{"compound": "clean W(110)", "system": "ordered monolayer of the amine C4H11N (R-NH2 → RNH2*, R = butyl), 4.04 molecules per square nanometre, with 2 in the computational cell", "method": "r2SCAN+rVV10 on rev-vdW-DF2 geometries", "remark": "this kind of calculation missed its lab check; such changes were mostly too negative", "change in work function on coating [eV]": -2.87}
{"compound": "clean Ag(111)", "system": "ordered monolayer of the thiol C6H5F9S (R-SH → RS* + ½ H2, R = 1H,1H,2H,2H-perfluorohexyl), 3.47 molecules per square nanometre, with 1 in the computational cell", "method": "optB88-vdW on rev-vdW-DF2 geometries", "remark": "this kind of calculation missed its lab check; without the metal adatoms that real thiolates bind; such changes were mostly too negative; noisy by about 0.05 eV", "change in work function on coating [eV]": 0.97}
{"compound": "clean Co(0001)", "system": "ordered monolayer of the phosphonic acid C8H19O3P (R-PO(OH)2 → RPO3* + H2, R = octyl), 3.17 molecules per square nanometre, with 1 in the computational cell", "method": "rev-vdW-DF2", "remark": "this kind of calculation missed its lab check; such changes were mostly too negative", "change in work function on coating [eV]": -1.14}
{"compound": "clean Rh(111)", "system": "ordered monolayer of the thiol C4H10S (R-SH → RS* + ½ H2, R = butyl), 5.36 molecules per square nanometre, with 1 in the computational cell", "method": "optB88-vdW on rev-vdW-DF2 geometries", "remark": "this kind of calculation missed its lab check; such changes were mostly too negative; noisy by about 0.05 eV", "change in work function on coating [eV]": -1.93}
{"compound": "anatase-type TiO2 with a clean exposed (101) plane", "system": "ordered monolayer of the thiol C18H38S (R-SH → RS* + H*, R = octadecyl, H* on a surface anion), 5.17 molecules per square nanometre, with 2 in the computational cell", "method": "r2SCAN+rVV10 on rev-vdW-DF2 geometries", "remark": "this kind of calculation missed its lab check; such changes were mostly too negative; not every molecule is bonded to the surface; protons moved, so the layer isn't quite the equation's product", "change in work function on coating (the step in the vacuum level, with no band bending) [eV]": -1.43}
{"compound": "clean Cu2O(111) surface", "system": "ordered monolayer of the sulfonic acid C8H18O3S (R-SO3H → RSO3* + H*, R = octyl, H* on a surface anion), 3.23 molecules per square nanometre, with 1 in the computational cell", "method": "r2SCAN+rVV10 on rev-vdW-DF2 geometries", "remark": "this kind of calculation missed its lab check; such changes were mostly too negative; a non-stoichiometric surface may be more stable; includes a rearrangement of the surface", "change in work function on coating (the step in the vacuum level, with no band bending) [eV]": -0.80}
{"compound": "bare α-Al2O3(0001) slab", "system": "ordered monolayer of the thiol C12H10S (R-SH → RS* + H*, R = biphenyl-4-yl, H* on a surface anion), 2.56 molecules per square nanometre, with 1 in the computational cell", "method": "optB88-vdW on rev-vdW-DF2 geometries", "remark": "this kind of calculation missed its lab check; such changes were mostly too negative", "change in work function on coating (the step in the vacuum level, with no band bending) [eV]": -0.57}
{"compound": "clean Cu(111)", "system": "ordered monolayer of the carboxylic acid C19H38O2 (R-COOH → RCOO* + ½ H2, R = octadecyl), 3.64 molecules per square nanometre, with 1 in the computational cell", "method": "optB88-vdW on rev-vdW-DF2 geometries", "remark": "this kind of calculation missed its lab check; such changes were mostly too negative; noisy by about 0.05 eV", "change in work function on coating [eV]": -0.81}
{"compound": "unmodified HfO2(001) in the monoclinic phase", "system": "ordered monolayer of the amine C4H11N (R-NH2 → RNH2*, R = butyl), 2.53 molecules per square nanometre, with 2 in the computational cell", "method": "rev-vdW-DF2", "remark": "this kind of calculation missed its lab check; such changes were mostly too negative; includes a rearrangement of the surface", "change in work function on coating (the step in the vacuum level, with no band bending) [eV]": -1.88}
{"compound": "hydroxylated α-quartz SiO2(0001) (9.7 geminal silanols/nm²)", "system": "ordered monolayer of the silanetriol C4H12O3Si (O-H* + R-Si(OH)3 → O-Si(OH)2R* + H2O, R = butyl), 4.87 molecules per square nanometre, with 1 in the computational cell", "method": "rev-vdW-DF2", "remark": "this kind of calculation missed its lab check; such changes were mostly too negative; the silanes aren't cross-linked; includes a rearrangement of the surface", "change in work function on coating (the step in the vacuum level, with no band bending) [eV]": -1.43}
{"compound": "bare AlN(10-10)", "system": "ordered monolayer of the thiol C8H18S (R-SH → RS* + H*, R = octyl, H* on a surface anion), 2.59 molecules per nm², 2 per cell", "method": "optB88-vdW on rev-vdW-DF2 geometries", "remark": "this kind of calculation missed its lab check; such changes were mostly too negative", "change in work function on coating (the step in the vacuum level, with no band bending) [eV]": -0.72}
{"compound": "bare Ta(110)", "system": "ordered monolayer of the carboxylic acid C13H26O2 (R-COOH → RCOO* + ½ H2, R = dodecyl), 4.35 molecules per nm², 1 per cell", "method": "optB88-vdW on rev-vdW-DF2 geometries", "remark": "this kind of calculation missed its lab check; such changes were mostly too negative; noisy by about 0.05 eV; a carboxylate has bent over, and binds through its carbon too", "change in work function on coating [eV]": -1.59}